Calculated properties

Within r2SCAN meta-GGA, tetragonal Ba₈Bi₄Zr₃O₂₄ in #139 (remark: has imaginary modes) is found to have a min. phonon freq. (imag. as negative) of -60 cm^-1 and a maximum phonon frequency of 773 cm^-1.

Within r2SCAN meta-GGA, monoclinic BaAgZnF₆ in #5 (remark: has imaginary modes) is found to have a min. phonon freq. (imag. as negative) of -41 cm^-1, a maximum phonon frequency of 463 cm^-1 and a highest LO phonon frequency at Γ of 462 cm^-1.

Within r2SCAN meta-GGA, monoclinic Pb₂TmSbO₆ in #12 (remark: has imaginary modes) is found to have a min. phonon freq. (imag. as negative) of -65 cm^-1 and a maximum phonon frequency of 751 cm^-1.

Within r²SCAN+rVV10, tetragonal CuN₃ in #141 (remark: has imaginary modes) is found to have a min. phonon freq. (imag. as negative) of -138 cm^-1, a maximum phonon frequency of 2203 cm^-1 and a highest LO phonon frequency at Γ of 2203 cm^-1.

Within r2SCAN meta-GGA, Y3Co4Ge13 in Pm-3n (remark: has imaginary modes) is found to have a min. phonon freq. (imag. as negative) of -86 cm^-1 and a maximum phonon frequency of 283 cm^-1.

Within r2SCAN meta-GGA, orthorhombic LaTaO₄ in #61 (remark: has imaginary modes) is found to have a min. phonon freq. (imag. as negative) of -89 cm^-1 and a maximum phonon frequency of 914 cm^-1.

Within r2SCAN meta-GGA, rhombohedral Sc₇NCl₁₂ in #148 (remark: has imaginary modes) is found to have a min. phonon freq. (imag. as negative) of -115 cm^-1.

tetragonal Ba₄Sc₃O₁₀ in #139 was studied in r2SCAN meta-GGA (remark: has imaginary modes), where its min. phonon freq. (imag. as negative) equals -88 cm^-1.

trigonal W₃Te₂Se₂S₂ in #156 was studied in r²SCAN+rVV10 (remark: has imaginary modes), where its min. phonon freq. (imag. as negative) equals -9 cm^-1.

Within r²SCAN+U, rhombohedral Zn₂V₃O₈ in #166 (remark: has imaginary modes) is found to have a min. phonon freq. (imag. as negative) of -443 cm^-1, a maximum phonon frequency of 737 cm^-1 and a highest LO phonon frequency at Γ of 725 cm^-1.

orthorhombic Cs₂PtSb₂ in #63 was studied in r²SCAN+rVV10 (remark: has imaginary modes), where its min. phonon freq. (imag. as negative) equals -17 cm^-1, its maximum phonon frequency equals 216 cm^-1 and its highest LO phonon frequency at Γ equals 216 cm^-1.

tetragonal Ba₂Sr₂Bi₂Se in #139 was studied in r²SCAN+rVV10 (remark: has imaginary modes), where its min. phonon freq. (imag. as negative) equals -44 cm^-1, its maximum phonon frequency equals 266 cm^-1 and its highest LO phonon frequency at Γ equals 266 cm^-1.

Within r²SCAN+rVV10, rhombohedral Ti₃TeS₈ in #166 (remark: has imaginary modes) is found to have a min. phonon freq. (imag. as negative) of -62 cm^-1, a maximum phonon frequency of 376 cm^-1 and a highest LO phonon frequency at Γ of 374 cm^-1.

orthorhombic GdLuO₃ in #62 was studied in r2SCAN meta-GGA (remark: has imaginary modes), where its min. phonon freq. (imag. as negative) equals -44 cm^-1 and its maximum phonon frequency equals 645 cm^-1.

orthorhombic GeO in #44 was studied in r²SCAN+rVV10 (remark: has imaginary modes), where its min. phonon freq. (imag. as negative) equals -17 cm^-1, its maximum phonon frequency equals 697 cm^-1 and its highest LO phonon frequency at Γ equals 697 cm^-1.

Within r²SCAN+rVV10, AgTeF5 in Pnma (remark: has imaginary modes) is found to have a min. phonon freq. (imag. as negative) of -19 cm^-1, a maximum phonon frequency of 607 cm^-1 and a highest LO phonon frequency at Γ of 607 cm^-1.

Within r2SCAN meta-GGA, SrCaMg2F8 in I-4 (remark: has imaginary modes) is found to have a min. phonon freq. (imag. as negative) of -27 cm^-1, a maximum phonon frequency of 601 cm^-1 and a highest LO phonon frequency at Γ of 601 cm^-1.

Within r²SCAN+rVV10, orthorhombic PbSO₄ in #62 (remark: has imaginary modes) is found to have a min. phonon freq. (imag. as negative) of -23 cm^-1 and a maximum phonon frequency of 1251 cm^-1.

tetragonal SrHfO₃ in #99 was studied in r2SCAN meta-GGA (remark: has imaginary modes), where its min. phonon freq. (imag. as negative) equals -168 cm^-1, its maximum phonon frequency equals 875 cm^-1 and its highest LO phonon frequency at Γ equals 758 cm^-1.

tetragonal Bi₄Ti₃O₁₂ was studied in r2SCAN meta-GGA (remark: has imaginary modes), where its min. phonon freq. (imag. as negative) equals -229 cm^-1, its maximum phonon frequency equals 894 cm^-1 and its highest LO phonon frequency at Γ equals 834 cm^-1.

Within r²SCAN+rVV10, trigonal Ba₃P₂O₂S₆ in #164 (remark: has imaginary modes) is found to have a min. phonon freq. (imag. as negative) of -51 cm^-1, a maximum phonon frequency of 1111 cm^-1 and a highest LO phonon frequency at Γ of 1111 cm^-1.

Within r2SCAN meta-GGA, hexagonal HfNiGa in #189 (remark: has imaginary modes) is found to have a min. phonon freq. (imag. as negative) of -52 cm^-1 and a maximum phonon frequency of 275 cm^-1.

monoclinic AlAsS₃ in #12 was studied in r²SCAN+rVV10 (remark: has imaginary modes), where its min. phonon freq. (imag. as negative) equals -23 cm^-1, its maximum phonon frequency equals 473 cm^-1 and its highest LO phonon frequency at Γ equals 473 cm^-1.

Within r2SCAN meta-GGA, trigonal Ba₃Al₂HfO₈ in #164 (remark: has imaginary modes) is found to have a min. phonon freq. (imag. as negative) of -95 cm^-1, a maximum phonon frequency of 938 cm^-1 and a highest LO phonon frequency at Γ of 936 cm^-1.